Within HSE06, the (100) facet of Cu$_{2}$Ti (space group Cmcm) (11.8 Å thick film) is found to have a work function of 4.87 eV.
The (110) facet of molybdenum diarsenide (space group C2/m) (12.1 Å thick film) was studied in TASK, where its work function equals 4.55 eV.